{"formula": "Pm-3m Ti3AlN(111) on Pnma SrZnO2(001)", "xc": "r²SCAN+rVV10", "remark": "this method failed a lab check: work of separation", "work of separation W_sep [J m-2]": 3.69}
{"formula": "WS2 on BiOI", "xc": "HSE06 with r²SCAN's spin-orbit shift", "calculated band gap of BiOI [eV]": 2.01, "calculated band gap of WS₂ [eV]": 2.04}